crystal; case; method; remark; result
H interstitial near the Si(001) interface with Si4O5N2; 2.4 Å into Si from interface 1, 2 Si bonds at q = +1, 1 Si bonds at q = -1; HSE06; "one site in one model; its depth differs with its charge"; "net spin moment, q = +1 0.00 μB; shortest bond distance from the H atom, to a neighbouring Si, charge state +1 1.576 Å; IAO charge on the hydrogen atom (q = +1) -0.14 e"
an O vacancy near the interface of amorphous HfO2 on amorphous SiO2; 2.7 Å into the amorphous HfO2 from interface 1, at a site bonded to 3 Hf; HSE06; one site in one model; "net spin moment, q = 0 0.00 μB; nearest Hf–Hf spacing across the vacancy for q = 0 3.41 Å"
an O vacancy near the interface of amorphous Al2O3 on amorphous InGaZnO4; 4.3 Å into the amorphous Al2O3 from interface 1, at a site bonded to 4 Al; HSE06; one site in one model; "net spin moment, q = 0 0.00 μB; nearest Al–Al spacing across the vacancy for q = 0 2.77 Å"
Pt adatom defect in free-standing monolayer InSe; -; HSE06; such sites, shapes and spins missed their lab check; "total spin moment, charge state +1 1 μB; d(Pt–Se) to the nearest neighbour at q = +1 2.30 Å; QB(Pt) at q = +1 -0.34 e; total spin moment, charge state 0 0.0 μB; d(Pt–Se) to the nearest neighbour at q = 0 2.42 Å; QB(Pt) at q = 0 -0.44 e"
N dangling bond (backed by two Si) with added H near the interface of nitrided SiO2 on Si(001); d_int = 2.0 Å (in a-SiO2, from interface #2); HSE06; one site in one model; net spin moment, q = 0 0.00 μB
freestanding single-vacancy graphene (one C removed) with one Cl atom on it; at its landing site; HSE06-D3(BJ) on r²SCAN+rVV10 geometries; -; net spin moment 1 μB
an O vacancy near the interface of amorphous HfO2 on monolayer WS2; 5.2 Å into the amorphous HfO2 from interface 1, at a site bonded to 4 Hf; HSE06+D3(BJ); one site in one model; "net spin moment, q = +1 1 μB; nearest Hf–Hf spacing across the vacancy for q = +1 3.34 Å; max. Hirshfeld spin per atom (Hf, q = +1) 0.24 μB"
an O vacancy near the interface of amorphous HfO2 on amorphous InGaZn4O7; 5.5 Å into the amorphous InGaZn4O7 from interface 1, at a site bonded to 1 In + 3 Zn; HSE06; one site in one model; "net spin moment, q = +2 0.00 μB; minimum Zn-In distance across the vacancy (q = +2) 3.45 Å"
isolated Zn atom dissolved interstitially in an amorphous Si-rich SiN:H dielectric (H atomic fraction 13%); charge state 0, ground-state site in each structural model, averaged over models; r2SCAN; the glass is a bond-switching model; net magnetic moment (spin) 0 μB
Ta_Mo in free-standing monolayer 2H-MoS2; -; HSE06; "the spin is unsure; such sites, shapes and spins missed their lab check"; total spin moment, charge state +1 2 μB
a Si vacancy near the interface of SiO2 on Si0.75Ge0.25(001) strained to Si; 8.9 Å into the Si0.75Ge0.25 from interface 2, at a site bonded to 1 Ge + 3 Si; HSE06; one site in one model; "net spin moment, q = 0 0.00 μB; nearest Si–Si spacing across the vacancy for q = 0 2.84 Å"
H interstitial near the Al2O3/GaN(0001) interface; 2.0 Å inside the amorphous Al2O3 from interface 2, where it meets the N face (000-1) of GaN, charge +1 geometry bonded to 1 O, charge -1 geometry bonded to 2 Al; HSE06; "one site in one model; its depth differs with its charge"; "net spin moment, q = -1 0.00 μB; shortest bond distance from the H atom, to a neighbouring Al, charge state -1 1.661 Å; IAO charge on the hydrogen atom (q = -1) -0.29 e"
Os_W in free-standing monolayer 2H-WSe2; -; HSE06; such sites, shapes and spins missed their lab check; "total spin moment, charge state 0 0.0 μB; d(Os–Se) to the nearest neighbour at q = 0 2.43 Å; QB(Os) at q = 0 0.25 e; total spin moment, charge state -1 1 μB; d(Os–Se) to the nearest neighbour at q = -1 2.43 Å; QB(Os) at q = -1 0.27 e"
single Si atom on a freestanding h-BN monolayer with one N vacancy; relaxed defect has out-of-plane asymmetry, one face labeled upper, at the transition state for passing through it; rev-vdW-DF2 on r²SCAN+rVV10 geometries; -; net spin moment 1 μB
near-interface Si2O≡Si• center with added F in HfO2/Si(001); in the silicon, 0.5 Å away from interface 1 with HfO2, top (001) face; HSE06; one site in one model; "net spin moment, q = 0 0.00 μB; shortest bond distance from the F atom, to a neighbouring Si, charge state 0 1.604 Å; IAO charge on the fluorine atom (q = 0) -0.53 e"
near-interfacial V_O center in the Al2O3 (amorphous)/β-Ga2O3(-201) stack; 6.0 Å into the β-Ga2O3 from interface 2, at a site bonded to 4 Ga; HSE06; one site in one model; "net spin moment, q = 0 0.00 μB; nearest Ga–Ga spacing across the vacancy for q = 0 2.84 Å"
missing O atom with N added, near the boundary of amorphous Al2O3 on amorphous SiO2; d_int = 0.6 Å (in a-Al2O3, from interface #1); HSE06; one site in one model; "net spin moment, q = -1 0.00 μB; shortest bond distance from the N atom, to a neighbouring Si, charge state -1 1.67 Å; IAO charge on the nitrogen atom (q = -1) -1.15 e"
a Se vacancy with added F near the interface of amorphous HfO2 on monolayer WSe2; 1.6 Å into the monolayer WSe2 from interface 1; HSE06+D3(BJ); one site in one model; "net spin moment, q = 0 1 μB; shortest bond distance from the F atom, to a neighbouring W, charge state 0 2.151 Å; IAO charge on the fluorine atom (q = 0) -0.53 e; max. Hirshfeld spin per atom (W, q = 0) 0.76 μB"
Ga dangling bond (backed by three N) with added Cl near the interface of SiO2 on the polar faces of GaN; 0.7 Å inside GaN from interface 1, SiO2/GaN on the (0001) Ga face; HSE06; "one site in one model; the passivant also bonds to other atoms"; "net spin moment, q = +1 1 μB; shortest bond distance from the Cl atom, to a neighbouring Ga, charge state +1 2.463 Å; IAO charge on the chlorine atom (q = +1) 0.13 e; max. Hirshfeld spin per atom (Cl, q = +1) 0.48 μB"
missing O atom with N added, near the boundary of amorphous SiO2 on amorphous InGaZnO4; d_int = 3.3 Å (in a-InGaZnO4, from interface #1); HSE06; "one site in one model; its depth differs with its charge"; "net spin moment, q = +3 0.00 μB; shortest bond distance from the N atom, to a neighbouring O, charge state +3 1.414 Å; IAO charge on the nitrogen atom (q = +3) -0.17 e"
extra Ge atom on the surface of free-standing puckered monolayer GeS; -; HSE06; such sites, shapes and spins missed their lab check; "total spin moment, charge state +2 0.0 μB; total spin moment, charge state +1 1 μB; total spin moment, charge state 0 0.0 μB; total spin moment, charge state -1 1 μB; total spin moment, charge state -2 0.0 μB"
oxygen vacancy with 2 incorporated hydrogen atoms near the interface of amorphous Al2O3 on amorphous InGaZn4O7; d_int = 1.9 Å (in a-Al2O3, from interface #1); HSE06; "one site in one model; the passivant doesn't stay bonded at the defect; its depth differs with its charge"; net spin moment, q = +4 0.00 μB
Ga vacancy in freestanding monolayer GaSe; -; HSE06; such sites, shapes and spins missed their lab check; "total spin moment, charge state +1 0.0 μB; total spin moment, charge state 0 1 μB; total spin moment, charge state -1 0.0 μB; total spin moment, charge state -2 1 μB"
an N vacancy near the interface of Si2N2O on Si(001); 0.4 Å into the Si from interface 2, at a site bonded to 3 Si; HSE06; one site in one model; "net spin moment, q = +1 0.00 μB; nearest Si–Si spacing across the vacancy for q = +1 2.51 Å"
Sb_Sn in free-standing monolayer 1T-SnSe2; -; HSE06; such sites, shapes and spins missed their lab check; "total spin moment, charge state +1 0.0 μB; d(Sb–Se) to the nearest neighbour at q = +1 2.67 Å; QB(Sb) at q = +1 1.35 e; total spin moment, charge state 0 1 μB; d(Sb–Se) to the nearest neighbour at q = 0 2.75 Å; QB(Sb) at q = 0 1.21 e"
I_S in free-standing monolayer 1T-HfS2; -; HSE06; such sites, shapes and spins missed their lab check; "total spin moment, charge state +1 0.0 μB; d(I–Hf) to the nearest neighbour at q = +1 3.04 Å; QB(I) at q = +1 -0.55 e"
interstitial H near the interface of Hf0.5Zr0.5O2/SiO2 on Si(001); 1.0 Å into the Si from interface 1, the upper (001) face of Si against SiO2, bonded to 2 Si at charge +1, bonded to 1 Si at charge -1; HSE06; "one site in one model; its depth differs with its charge"; "net spin moment, q = -1 0.00 μB; shortest bond distance from the H atom, to a neighbouring Si, charge state -1 1.449 Å; IAO charge on the hydrogen atom (q = -1) -0.18 e"
lone aluminum atom on a free-standing one-layer InSe membrane with one missing Se atom in the top face; at its energetically most favourable site; r²SCAN+rVV10; a lower state that displaces an atom of the sheet isn't counted; net magnetic moment (spin) 1 μB
an O vacancy near the interface of nitrided SiO2 on the polar faces of 4H-SiC; 3.9 Å into the amorphous SiO2 from interface 1, the Si face, (0001), of 4H-SiC against nitrided SiO2, at a site bonded to 2 Si; HSE06; one site in one model; "net spin moment, q = -1 1 μB; nearest Si–Si spacing across the vacancy for q = -1 2.73 Å; max. Hirshfeld spin per atom (Si, q = -1) 0.39 μB"
an In vacancy with added H near the interface of amorphous HfO2 on amorphous In3GaZn2O8; 3.2 Å into the amorphous In3GaZn2O8 from interface 1; HSE06; one site in one model; "net spin moment, q = 0 0.00 μB; shortest bond distance from the H atom, to a neighbouring O, charge state 0 0.975 Å; IAO charge on the hydrogen atom (q = 0) 0.39 e"
a regular As-As bond near the interface of Al2O3 on As-terminated In0.5Ga0.5As(001); 1.2 Å into the In0.5Ga0.5As from interface 1, the upper As-terminated (001) face of In0.5Ga0.5As against Al2O3, at a site bonded to 1 As + 1 Ga + 1 In; HSE06; one site in one model; "net spin moment, q = +2 0.00 μB; nearest As–As spacing across the vacancy for q = +2 4.30 Å"
V_O defect in the interface region of a-HfO2 on a-Al2O3; interface 2, depth 4.1 Å into a-HfO2, 3 hafnium neighbors; HSE06; one site in one model; "net spin moment, q = +2 0.00 μB; nearest Hf–Hf spacing across the vacancy for q = +2 4.08 Å"